| Compound | Symmetry | System | Method | Electron effective mass m* [m₀] |
|---|---|---|---|---|
| trizinc tellurate | R3 | -3.6% biaxial strain in the (0001) plane | GGA-PBEsol | 0.24 |